compound  space group  system  method  remark  result
monoclinic La2Rh2In3  C2/m, No. 12  (100) surface, 14.1 Å thin film  HSE06  doubtful: it includes the strain energy of another functional's geometry  specific surface energy 0.96 J/m²
tetragonal PrAgSb2  P4/nmm, No. 129  (100) surface, 6.5 Å thin film  PBEsol  -  mean nearest-neighbour (NN) spacing 2.937 angstrom; film thickness t from the outermost nuclear positions 4.733 angstrom; shortest nearest-neighbor distance 2.729 angstrom
hexagonal ScHfPt4In2  P-6m2, No. 187  neutral indium on the platinum site (next to 1 Hf, 3 In, 4 Pt and 3 Sc), 32 atoms/cell  r²SCAN  -  average outward movement of the atoms coordinating the defect site 0.070 angstrom; max. displacement of host atoms 0.237 angstrom
triclinic RbCdSbBr3Cl3  P1, No. 1  -  PBEsol  -  polycrystalline transverse sound velocity 1.117 km/s; Debye temperature derived from elastic moduli 114.7 K